Computed values

| formula | case | method | remark | solution energy per atom at the most stable site relative to triplet O2 gas [eV] |
|---|---|---|---|---|
| added oxygen atom in amorphous Ti38B25N37 | one simulation cell, energetically preferred site, four Ti atoms at 1.91, 1.94, 2.05 and 2.07 Å, ZPE neglected | r2SCAN | not checked against measurements; a cell of the glass isn't fully settled; a learned potential made the glass | -4.79 |